formula  space group  case  functional  remark  result
Y<sub>2</sub>C electride  R-3m  +1.6% (0001) biaxial strain  HSE06  -  lowest ω<sub>opt</sub>(Γ) (< 0 if imaginary) 124.3 cm^-1
In<sub>4</sub>BPAs<sub>4</sub>  Imm2  -  PET-OMat-S (machine-learned potential)  without LO-TO splitting  ω<sub>max</sub>(Γ) 488 cm^-1
YNiAgZn intermetallic  R3m  -  SevenNet-l3i5 (machine-learned potential)  -  lowest ω<sub>opt</sub>(Γ) (< 0 if imaginary) 93.88 cm^-1
zinc-blende CdSe  -  -3% [110] uniaxial strain  r2SCAN  -  lowest ω<sub>opt</sub>(Γ) (< 0 if imaginary) 162.9 cm^-1
Ge3Sn6C  R3m  -  BEEF-vdW  doubtful: it includes the strain energy of another functional's geometry  E<sub>f</sub> 0.36 eV/atom
W<sub>2</sub>Ru<sub>5</sub>Al intermetallic  Amm2  -  HSE06  -  density of states within about 0.2 eV of the Fermi energy 0.503 states/eV per atom
CuMgAs (copper magnesium arsenide)  P6<sub>3</sub>mc  -  PBEsol  -  bulk modulus K 62 GPa
MoIr<sub>5</sub> intermetallic  Cmmm  -  r2SCAN  -  atomic volume 14.4 Å³ per atom